compound & space group & system & functional & result \\
\hline
BeSiAsP & I212121 & - & r2SCAN + spin-orbit coupling & Seebeck coefficient S of the undoped material at 600 K -21 μV K⁻¹; Seebeck coefficient S of the undoped material at 900 K 20 μV K⁻¹ \\
Rh2VSn & I4/mmm & - & r2SCAN meta-GGA & root mean square atomic displacement (Rh, ∥ c, 298 K) 0.085 Å; Rh RMS displacement ⊥ c at 298 K 0.068 Å; root mean square atomic displacement (V, ∥ c, 298 K) 0.074 Å; V RMS displacement ⊥ c at 298 K 0.070 Å; root mean square atomic displacement (Sn, ∥ c, 298 K) 0.070 Å; Sn RMS displacement ⊥ c at 298 K 0.068 Å \\
ZnIn2Te2Se2 & C2 & at 600 K & r2SCAN+rVV10 & κL,a 2.2 W/m-K; κph ∥ b 1.8 W/m-K; lattice thermal conductivity along the c axis 1.9 W/m-K \\
beta-hafnium nitride iodide & - & p-type carriers & HSE06 + spin-orbit coupling & maximum power factor per unit relaxation time (PF/τ) at 300 K 4.2 ×10¹⁰ W/(m K² s); maximum power factor per unit relaxation time (PF/τ) at 600 K 12 ×10¹⁰ W/(m K² s); maximum power factor per unit relaxation time (PF/τ) at 900 K 21 ×10¹⁰ W/(m K² s) \\